Calculated properties

## bare monoclinic HfO2(-111), C atom (bonded to 3 H and N; one of 2 alike) of intact adsorbed HNMe2, coverage 0.76 per nm²
r2SCAN+rVV10 results
bond length C-H: 1.09 Å
bond length C-N: 1.47 Å
height above the adsorbate-free surface's top heavy atom: 2.1 Å